Computed values

With r²SCAN+rVV10, we obtain for the etch step (*Ge)(*GeH)Ge(OH)2 + H2O(g) → (*GeH)Ge(OH)3 + *GeH (H2O breaking the Ge-Ge back bond; once the site has reacted with 1 H2O) on H-terminated Ge(110) (one H per surface Ge atom) (simulation box with 1.36 nm² in-plane area) a length of the new Ge-O bond in the product of 1.79 Å and a length of the new Ge-H bond in the product of 1.53 Å.